Calculated properties

| Compound | Space group | Method | Result |
|---|---|---|---|
| tetragonal BaSrCa2As2O | I4mm, #107 | DFT-HSE06 | calculated E_g (direct) 1.464 eV; harmonic mean of the directional hole effective masses 0.320 m₀ |
| orthorhombic Zr2TiCrN4 | Imma, #74 | SevenNet-l3i5 (machine-learned potential) | E_f -1.3 eV atom⁻¹ |